Computed values

[PBEsol] NbGa (space group Cmcm, No. 63): density of states within about 0.2 eV of the Fermi level = 0.265 states/eV per atom, mean Fermi velocity = 4.520 10⁵ m/s
[PBEsol] Ti3Mo3PtAl (space group R3, No. 146): density of states within about 0.2 eV of the Fermi level = 0.952 states/eV per atom, shear modulus (Hill average) = 97.85 GPa, Young's modulus (Hill average) = 252.7 GPa, elastic constant C11 = 327.4 GPa, elastic constant C12 = 134.9 GPa, elastic constant C13 = 145.0 GPa
[LDA] NbMnRuIr (space group F-43m, No. 216), under biaxial strain of +1% in the (111) plane: density of states within about 0.2 eV of the Fermi level = 0.441 states/eV per atom, mean Fermi velocity = 3.907 10⁵ m/s, spin polarisation near the Fermi level = 28.84 %, largest spin moment on one atom = 3.573 μB
[r2SCAN+D3(BJ)] Ga4AsBi3 (space group P-43m, No. 215): density of states within about 0.2 eV of the Fermi level = 0.051 states/eV per atom
[HSEsol+SOC] MoCu2 (space group Fd-3m, No. 227), lattice parameters set to MoNi2 values: density of states within about 0.2 eV of the Fermi level = 0.613 states/eV per atom
[r2SCAN] Co2NiGe3 (space group C2/m, No. 12) (remark: doubtful: it relaxed to a cell whose proportions differ from the given one's by over 8%): density of states within about 0.2 eV of the Fermi level = 0.472 states/eV per atom, shear modulus (Hill average) = 50.82 GPa, Young's modulus (Hill average) = 132.3 GPa, Poisson's ratio (Hill average) = 0.301, longitudinal speed of sound in a polycrystal = 4.629 km/s, transverse speed of sound in a polycrystal = 2.468 km/s
[PBEsol] YPt6B2 (space group P6/mmm, No. 191), lattice parameters set to CaPt6B2 values: density of states within about 0.2 eV of the Fermi level = 0.290 states/eV per atom
[LDA] TaMoS3Te (space group P3m1, No. 156), under biaxial strain of +1% in the (0001) plane: density of states within about 0.2 eV of the Fermi level = 0.680 states/eV per atom, largest spin moment on one atom = 0.000 μB
[r2SCAN] CaLaAg2 (space group Fm-3m): density of states within about 0.2 eV of the Fermi level = 0.741 states/eV per atom, mean Fermi velocity = 4.563 10⁵ m/s
[r2SCAN+rVV10] Nb2Cr (space group I4/mcm, No. 140): density of states within about 0.2 eV of the Fermi level = 1.159 states/eV per atom
[sX-LDA] L12 Pt3Sn (space group Pm-3m, No. 221): density of states within about 0.2 eV of the Fermi level = 0.148 states/eV per atom
[r2SCAN+SOC] Zr2InAs (space group R3m, No. 160): density of states within about 0.2 eV of the Fermi level = 0.507 states/eV per atom, mean Fermi velocity = 3.909 10⁵ m/s
[HSE06] VPd5 (space group Cmmm, No. 65): density of states within about 0.2 eV of the Fermi level = 0.449 states/eV per atom, spin polarisation near the Fermi level = 34.93 %, largest spin moment on one atom = 1.984 μB
[PBEsol] Pd2In2Sn (space group P-3m1): density of states within about 0.2 eV of the Fermi level = 0.255 states/eV per atom, shear modulus (Hill average) = 38.09 GPa, Young's modulus (Hill average) = 102.0 GPa, elastic constant C11 = 148.5 GPa, elastic constant C12 = 84.80 GPa, elastic constant C13 = 74.60 GPa
[r2SCAN] CuAg2Al (space group I4/mmm, No. 139): density of states within about 0.2 eV of the Fermi level = 0.270 states/eV per atom
[MS2] HfZrGa2 (space group Amm2, No. 38): density of states within about 0.2 eV of the Fermi level = 0.551 states/eV per atom, mean Fermi velocity = 4.482 10⁵ m/s